r²SCAN+rVV10 run on Ag₂ZnGa (Pmm2, no. 25) finished: bulk modulus = 101 GPa
DFT-r2SCAN run on BeW₆O₁₂ (R3, no. 146) finished: bulk modulus = 153 GPa
DFT-r2SCAN run on ThMgAsN (R3̄m, no. 166) finished: bulk modulus = 81 GPa
r²SCAN+rVV10 run on Mg3ZnGe4As8 (P-4) finished: bulk modulus = 64 GPa
r²SCAN+rVV10 run on LuB (R-3m) finished: bulk modulus = 104 GPa
r²SCAN+rVV10 run on Rb6PdGe4Cl24 (C2/m) finished: bulk modulus = 11 GPa
DFT-r2SCAN run on Sc₃P₂S (Immm, no. 71) finished: bulk modulus = 104 GPa
r²SCAN+U run on AlMoO₃ (P6₃/mmc, no. 194) finished: bulk modulus = 218 GPa
DFT-r2SCAN run on ilmenite-type ZnTiO3 (R-3) finished: bulk modulus = 194 GPa
r²SCAN+rVV10 run on LuCuZn₂Te₄ (R3m, no. 160) finished: bulk modulus = 55 GPa
DFT-r2SCAN run on NaCu2 (Fd-3m) finished: bulk modulus = 70 GPa
DFT-r2SCAN run on LuGaO3 (R-3) finished: bulk modulus = 192 GPa
r²SCAN+rVV10 run on K₃Cu₅Se₅ (Cmcm, no. 63) finished: bulk modulus = 35 GPa
DFT-r2SCAN run on LiBa₄CeCd₄P₇ (R3m, no. 160) finished: bulk modulus = 55 GPa
DFT-PBEsol run on ZnGa₃Al₃ (R3, no. 146) finished: bulk modulus = 71 GPa
DFT-r2SCAN run on full-Heusler Ru₂TiSn finished: bulk modulus = 225 GPa